trigonal Zn2Fe2Ge (P-3m1); GGA-PBEsol; elastic constant C13 42.96 GPa; elastic constant C33 230.4 GPa; elastic constant C44 31.54 GPa; largest spin moment on one atom 1.861 μB; Poisson's ratio (Hill average) 0.321; longitudinal speed of sound in a polycrystal 4.907 km/s
tetragonal ordered Ga0.5Al0.5N (I-42d), (100) biaxial strain, ε∥ = +2.4%, ε⊥ = 0; optB88-vdW; calculated smallest direct gap 2.697 eV